Simulation summary

Within DFT-r2SCAN, Cs2CuInI6 (Fm-3m) (pressurized to 1 GPa) is found to have a lowest zone-center optical phonon frequency (negative if imaginary) of -55.29 cm⁻¹. NdLaCo10 (Pmmm) was studied in DFT-PBE, where its volume equals 14.4 A^3/atom. ZnCdTe2 (R3m) (under biaxial strain of +1.5% in the (0001) plane) was studied in MACE-MPA-0 (machine-learned potential), where its volume equals 33.9 A^3/atom. Rb2Cu2Cl3Br3 (Cm) was studied in DFT-PBEsol, where its density of states N(E) averaged over approximately EF ± 0.2 eV equals 0.658 states/eV per atom. Within DFT-PBE, RuIr2Co (C2/m) (under biaxial strain of -1.6% in the (001) plane) is found to have a net magnetization of 0.31 μB per atom. Within PBE+D3(BJ), Be2PI (P3m1) (at the lattice parameters of Be2AsI) is found to have a bulk elastic modulus of 28 GPa. Within DFT-r2SCAN, HfPtPd2Ge2 (P2/m) (remark: doubtful: it includes the strain energy of another functional's geometry) is found to have a formation enthalpy of -0.47 eV per atom. SnPb4STe4 (R3m) was studied in DFT (LDA), where its volume equals 30.8 A^3/atom.